Task: estimate the r2SCAN meta-GGA result for LaTaN3 [No. 8] (remark: signs depend on the cell's orientation).
Answer: purely electronic Pockels coefficient r11 1.64 pm/V, purely electronic Pockels coefficient r21 1.12 pm/V, purely electronic Pockels coefficient r31 1.27 pm/V, purely electronic Pockels coefficient r62 1.14 pm/V, purely electronic Pockels coefficient r53 1.21 pm/V and purely electronic Pockels coefficient r51 1.24 pm/V